Calculated properties

crystal, space group, functional, calculated band gap [eV], expt.
rock-salt KCl, Fm-3m, GW (G₀W₀@LDA), 7.98, "band gap 8.5 eV (NaCl structure, approximate value)"